DFT results

Within r2SCAN+rVV10, KRbS2 (P-62m) is found to have an electron effective mass in the ab plane of 1.4 m_e and an electron effective mass m_e* along the c direction of 0.24 m_e.
K4TlY3O8 (R-3m) was studied in r2SCAN meta-GGA, where its E_f equals -2.54 eV per atom.
Ga3Nb12Sn (Pmmm) was studied in r2SCAN meta-GGA, where its Nb 4d orbital occupancy per atom equals 4.3, its occupied Nb 4d band center relative to the Fermi level equals -1.87 eV, its Ga 4s orbital occupancy per atom equals 1.0, its occupied Ga 4s band center relative to the Fermi level equals -7.04 eV, its Ga 4p orbital occupancy per atom equals 2.3 and its occupied Ga 4p band center relative to the Fermi level equals -2.65 eV.
As2AuGe (I-42d) was studied in r2SCAN meta-GGA, where its real dielectric function ε_1(633 nm) equals -0.04 and its ε_2 at 633 nm equals 11.
H7YbZr2 (I4mm) was studied in r2SCAN meta-GGA, where its plasma frequency ω_p equals 2.70 eV, its square root of the mean-square Fermi velocity equals 5.25 ×10⁵ m/s, its ρλ equals 36.8 ×10⁻¹⁶ Ω m², its smallest principal plasma frequency equals 0.56 eV, its Drude plasma energy (maximum over directions) equals 3.29 eV and its product of bulk resistivity and mean free path (ρ_0λ) along the optimal axis equals 25.3 ×10⁻¹⁶ Ω m².
K3Ac2PuSe6 (C2/m) was studied in r2SCAN+rVV10 shifted to the HSE06 gap, where its index of refraction at 589 nm for light polarized perpendicular to the ab-plane equals 2.05, its refractive index for 589 nm light polarised parallel to the b-axis equals 2.18 and its refractive index along the a axis at 589 nm equals 2.18.
As2Te6Ti (C2/m) was studied in r2SCAN+rVV10, where its ε″ (interband, 0.5 eV) equals 52, its ε″ (interband, 0.75 eV) equals 30, its ε″ (interband, 1 eV) equals 26, its ε″ (interband, 1.25 eV) equals 30, its ε″ (interband, 1.5 eV) equals 21 and its ε″ (interband, 2 eV) equals 14.
Within r2SCAN meta-GGA, YMg2Co (Cmcm) is found to have a magnetic moment of 0.00 μB/atom.
Bi4PtRh (P21/c) was studied in r2SCAN+rVV10, where its D(E_F) equals 0.65 per eV per atom.
Within r2SCAN+U+rVV10, Cl6In2NaV (Pnnm) is found to have a VBM-referenced center of mass of the occupied Cl 3p partial DOS of -2.49 eV.
Within r2SCAN+rVV10, Bi2Se6Tl3Y (C2/m) is found to have a mean net atomic charge of Tl from Bader analysis of 0.56 e, a mean net atomic charge of Y from Bader analysis of 1.95 e, a mean net atomic charge of Bi from Bader analysis of 1.16 e and a mean net atomic charge of Se from Bader analysis of -0.99 e.
Within r2SCAN meta-GGA, BrO2SbSr (Cmcm) is found to have a Sb 5s orbital occupancy per atom of 1.5, a VBM-referenced center of mass of the occupied Sb 5s partial DOS of -6.44 eV, a Sb 5p orbital occupancy per atom of 1.6, a VBM-referenced center of mass of the occupied Sb 5p partial DOS of -3.66 eV, an O 2p orbital occupancy per atom of 5.1 and a VBM-referenced center of mass of the occupied O 2p partial DOS of -3.18 eV.
Within r2SCAN meta-GGA, AlAu2Cu (Cm) is found to have a maximum ρλ over the transport axes of 11.7 ×10⁻¹⁶ Ω m².
Within r2SCAN meta-GGA, LaO6Rh2Sr (Imm2) is found to have a maximum ρλ over the transport axes of 45.5 ×10⁻¹⁶ Ω m² and a spin polarization of the current of -100 %.
Within r2SCAN meta-GGA, O6PtSr2Zn (P21/c) is found to have a μ_Pt of 0.58 μB.
CoTi4Zr (C2/m) was studied in r2SCAN meta-GGA, where its mean net atomic charge of Zr from Bader analysis equals 0.78 e, its mean net atomic charge of Ti from Bader analysis equals 0.33 e and its mean net atomic charge of Co from Bader analysis equals -2.10 e.